First-principles data

formula	case	method	remark	result
bare RuAl(110)	ordered monolayer of the alcohol C8H18O (R-OH → RO* + ½ H2, R = octyl), 3.19 molecules per nm², 2 per cell	rev-vdW-DF2	not checked against measurements; r2SCAN+rVV10's magnetism here may be an artefact	SAM formation energy per molecule vs the unfunctionalized surface and gas-phase precursor (negative if exothermic) -1.63 eV; area-normalized reaction energy with respect to the uncoated substrate and the vapor (negative values favorable) -5.2 eV/nm²; surface work function prior to functionalisation 4.96 eV
clean Al(111)	ordered monolayer of the alcohol C18H38O (R-OH → RO* + ½ H2, R = octadecyl), 3.63 molecules per nm², 1 per cell	optB88-vdW on rev-vdW-DF2 geometries	not checked against measurements; a thicker slab binds a little more weakly	SAM formation energy per molecule vs the unfunctionalized surface and gas-phase precursor (negative if exothermic) -3.28 eV
β-Ga2O3, clean (010) surface	ordered monolayer of the thiol C8H18S (R-SH → RS* + H*, R = octyl, H* on a surface anion), 1.46 molecules per nm², 1 per cell	optB88-vdW on rev-vdW-DF2 geometries	not checked against measurements; the uncoated surface has a lower, rebuilt form	SAM formation energy per molecule vs the unfunctionalized surface and gas-phase precursor (negative if exothermic) -3.74 eV
unfunctionalized AlN(10-10)	ordered monolayer of the phosphonic acid C12H24F3O3P (R-PO(OH)2 → RPO3H* + H*, R = 12,12,12-trifluorododecyl, H* on a surface anion), 4.32 molecules per nm², 2 per cell	BEEF-vdW on rev-vdW-DF2 geometries	not checked against measurements; protons moved, so the layer isn't quite the equation's product; the molecules pull a cation off the surface, and may etch it	SAM formation energy per molecule vs the unfunctionalized surface and gas-phase precursor (negative if exothermic) -6.03 eV
clean Ta(110)	ordered monolayer of the sulfonic acid C4H10O3S (R-SO3H → RSO3* + ½ H2, R = butyl), 3.72 molecules per nm², 2 per cell	rev-vdW-DF2	not checked against measurements	SAM formation energy per molecule vs the unfunctionalized surface and gas-phase precursor (negative if exothermic) -2.75 eV; area-normalized reaction energy with respect to the uncoated substrate and the vapor (negative values favorable) -10.3 eV/nm²; surface work function prior to functionalisation 4.99 eV
bare tetragonal W2N(001), of the β-Mo2N type	ordered monolayer of the thiol C18H38S (R-SH → RS* + ½ H2, R = octadecyl), 5.46 molecules per nm², 1 per cell	rev-vdW-DF2	not checked against measurements; the uncoated surface has a lower, rebuilt form	SAM formation energy per molecule vs the unfunctionalized surface and gas-phase precursor (negative if exothermic) -3.64 eV; area-normalized reaction energy with respect to the uncoated substrate and the vapor (negative values favorable) -19.9 eV/nm²
clean Ir(111)	ordered monolayer of the phosphonic acid C6H7O3P (R-PO(OH)2 → RPO3H* + ½ H2, R = phenyl), 4.49 molecules per nm², 2 per cell	optB88-vdW on rev-vdW-DF2 geometries	not checked against measurements; a thicker slab probably binds a little more strongly	SAM formation energy per molecule vs the unfunctionalized surface and gas-phase precursor (negative if exothermic) -1.81 eV
bare Mo(110)	ordered monolayer of the carboxylic acid C12H25NO2 (R-COOH → RCOO* + ½ H2, R = 11-aminoundecyl), 4.77 molecules per nm², 1 per cell	optB88-vdW on rev-vdW-DF2 geometries	not checked against measurements; a carboxylate has bent over, and binds through its carbon too	SAM formation energy per molecule vs the unfunctionalized surface and gas-phase precursor (negative if exothermic) -3.70 eV
unfunctionalized RuO2(110)	ordered monolayer of the thiol C18H38S (R-SH → RS* + H*, R = octadecyl, H* on a surface anion), 3.4 molecules per nm², 2 per cell	optB88-vdW on rev-vdW-DF2 geometries	not checked against measurements; r2SCAN+rVV10's magnetism here may be an artefact; without spin, though the layer may be magnetic	SAM formation energy per molecule vs the unfunctionalized surface and gas-phase precursor (negative if exothermic) -4.13 eV
bare rutile SnO2(110)	ordered monolayer of the alcohol C12H26O (R-OH → RO* + H*, R = dodecyl, H* on a surface anion), 2.33 molecules per nm², 1 per cell	r2SCAN+rVV10 on rev-vdW-DF2 geometries	not checked against measurements; sensitive to the slab's thickness	SAM formation energy per molecule vs the unfunctionalized surface and gas-phase precursor (negative if exothermic) -3.00 eV
(110) face of Si with one Si–H bond per top-layer atom	ordered monolayer of the alkene C20H40 (Si-H* + R-CH=CH2 → Si-CH2CH2R*, R = octadecyl), 3.19 molecules per nm², 2 per cell	r2SCAN+rVV10 on rev-vdW-DF2 geometries	not checked against measurements	SAM formation energy per molecule vs the unfunctionalized surface and gas-phase precursor (negative if exothermic) -2.89 eV
clean Rh(111)	ordered monolayer of the carboxylic acid C12H24O2 (R-COOH → RCOO* + ½ H2, R = undecyl), 4.6 molecules per nm², 2 per cell	rev-vdW-DF2	not checked against measurements	SAM formation energy per molecule vs the unfunctionalized surface and gas-phase precursor (negative if exothermic) -1.68 eV; area-normalized reaction energy with respect to the uncoated substrate and the vapor (negative values favorable) -7.7 eV/nm²; surface work function prior to functionalisation 5.46 eV